Simulation summary

compound & space group & system & functional & result \\
\hline
Rb$_2$NaRhBr$_6$ (rubidium sodium rhodium bromide) & No. 164 & - & optB88-vdW & hole mass (harmonic mean over directions) 3.034 m_e \\
OSe$_2$VY & No. 12 & P = 10 GPa & DFT (LDA) & magnetic moment 0.38 μB per atom \\
Mg$_4$PtCuGe$_2$ (magnesium platinum copper germanide) & No. 187 & - & PET-OMat-S (machine-learned potential) & formation energy -0.30 eV per atom \\
C$_3$Ca$_3$Se & No. 187 & -2.25% strain along the [0001] axis, no transverse cell relaxation & B3LYP & lowest optical phonon at the zone centre (negative if imaginary) 82.86 cm⁻¹ \\
Ba3Sb2O8 & R-3m & -2.4% biaxial strain in the (0001) plane & hybrid DFT (HSE06) & lattice constant a 5.960 Å; lattice constant c 21.63 Å; density 5.864 g/cm³; mean distance to the nearest neighbour 2.041 Å; shortest distance from Sb to its first shell of neighbours 1.863 Å; longest distance from Sb to its first shell of neighbours 1.867 Å \\
VTe$_2$ (vanadium telluride) & No. 186 & - & r2SCAN+D3(BJ) & lowest optical phonon at the zone centre (negative if imaginary) -87.99 cm⁻¹ \\
CsVS$_2$ (cesium vanadium sulfide) & No. 15 & in the unit cell of CsVSe$_2$ & hybrid DFT (HSE06) & magnetic moment 0.50 μB per atom \\
Ti3Zn2Ga & P4/mmm & -0.75% biaxial strain in the (001) plane & PET-OMat-S (machine-learned potential) & lowest optical phonon at the zone centre (negative if imaginary) 101.3 cm⁻¹ \\